Q: What does MACE-MPA-0 (machine-learned potential) give for Ba3MgGe2 (space group Ibam, #72)?
A: The volume is 36 Å³/atom.

Task: estimate the r²SCAN result for substitutional Sb on the Ti site in B11 TiAg (1 out of 16).
Answer: substitution energy -0.2 eV

Task: estimate the AM05 result for a neutral B interstitial in CoGa5 (space group I4/mcm) (24-atom cell, Co-rich) (remark: doubtful: it includes the strain energy of another functional's geometry).
Answer: defect formation energy 1.5 eV

Q: What does HSE give for Y2Au2ZnHg2 (space group Cm, #8)?
A: The energy of formation is -0.6 eV/atom.

Q: What does r²SCAN give for the ZnSnAsSb(010) surface (space group Cc, #9) (slab thickness = 4.3 Å)?
A: The ionization energy is 5.1 eV.

Task: estimate the GGA-PBEsol result for the CuCdAlS3(010) surface (space group Cm, #8) (slab thickness = 7.6 Å).
Answer: electron affinity 3.9 eV

Task: estimate the r²SCAN result for EuPdP (space group P63/mmc).
Answer: net moment 2.2 μB/atom

Task: estimate the r2SCAN+rVV10 result for Pt2CuAl (space group P4/mmm, #123).
Answer: density of states within about 0.4 eV of the Fermi level 0.205 states/eV per atom

Task: estimate the MACE-MPA-0 (machine-learned potential) result for MgZn2Se2Te (space group Cmc21, #36).
Answer: volume 27 Å³/atom

Q: What does HSE06+D3(BJ) give for ordered Sb2S0.5Te2.5 (space group Pm, #6)?
A: The energy of formation is -0.1 eV/atom.

Q: What does r²SCAN give for Ti substituting for Hf in HfNiCuIn (space group F-43m) (1 in 8)?
A: The substitution energy is 0.3 eV.

Task: estimate the vdW-DF3-opt1 result for the Zr4Cu3(101) surface (space group I4/mmm, #139) (slab thickness = 12.7 Å) (remark: doubtful: it includes the strain energy of another functional's geometry).
Answer: surface energy 2.2 J/m2

Task: estimate the HSE12+SOC result for the InGaAsSb(110) surface (space group P2221, #17) (slab thickness = 8.6 Å).
Answer: electron affinity 3.5 eV

Q: What does HSE give for a neutral H interstitial in NpAsS (space group P4/nmm) (24-atom cell, from the pure elements) (remark: doubtful: it includes the strain energy of another functional's geometry)?
A: The defect formation energy is 1.7 eV.

Q: What does MS-PBEl give for the MgWRh2(110) surface (space group P4/mmm, #123) (slab thickness = 4.0 Å) (remark: doubtful: it includes the strain energy of another functional's geometry)?
A: The surface energy is 2.3 J/m2.

Task: estimate the r²SCAN result for Na2AlScTeSe3 (space group C2/m).
Answer: volume 24 Å³/atom

Task: estimate the GGA-PBEsol result for Mg2Hg2Pb3GeAs8 (space group C2, #5).
Answer: volume 28 Å³/atom

Q: What does MACE-MPA-0 (machine-learned potential) give for ScMnSi (space group Pnma)?
A: The energy of formation is -0.6 eV/atom.

Q: What does HSE give for RhSnTe (space group P21/c, #14)?
A: The calculated smallest direct gap is 0.666 eV and the hole mass (harmonic mean over directions) is 0.230 m_e.

Q: What does r²SCAN give for NaZr2VF11 (space group C2/m, #12)?
A: The largest spin moment on one atom is 2.400 μB.

Q: What does r2SCAN+SOC give for substitutional Al on the Zn site in ZrAgZn2 (space group Fm-3m, #225) (1 out of 16)?
A: The substitution energy is 0.1 eV.

Q: What does optB88-vdW give for Ru substituting for In in hexagonal InGaO3 (space group P63/mmc) (1 in 6) (remark: doubtful: it includes the strain energy of another functional's geometry)?
A: The substitution energy is 2.4 eV.

Q: What does GGA-PBEsol give for the PbSnSTe(010) surface (space group Cm, #8) (slab thickness = 10.7 Å)?
A: The electron affinity is 4.0 eV.

Task: estimate the r²SCAN result for Hf6MnAs2 (space group P-62m, #189) (remark: doubtful: it includes the strain energy of another functional's geometry).
Answer: energy of formation -0.6 eV/atom